Calculated properties

r2SCAN+rVV10 run on LaF3(0001), ligand transfer F* + AlCl(CH3)2 → Cl* + AlF(CH3)2, which hands Cl to a top La atom (originally bonded to 9 F), 1.33 nm² cell (remark: the saddle may be that of another motion) finished: Cl-La distance at the transition state (a bond that the reaction forms) = 2.96 Å, Al-F distance at the transition state (a bond that the reaction forms) = 1.69 Å, Al-Cl distance at the transition state (a bond that the reaction breaks) = 3.63 Å, F-La distance at the transition state (a bond that the reaction breaks, shorter of two) = 2.48 Å, F-La distance at the transition state (a bond that the reaction breaks, longer of two) = 5.51 Å, lower bound on the transition state's imaginary frequency = 52 cm-1